DFT results

Silicon substituting for phosphorus in a sheet of CrPO₅ (1 in every 4 substituted) was studied in mBEEF, where its total magnetization of the cell equals 3 μ_B and its maximum local spin moment equals 0.935 μ_B.
Within N12, zirconium substituting for titanium in Ti₂MnF₉ (P3̄m1, trigonal) (25% Zr substitution) (remark: doubtful: the moment doesn't fit the electron count, so bands are partly filled on this k-mesh) is found to have a total magnetization of the cell of 10.9 μ_B and a maximum local spin moment of 4.515 μ_B.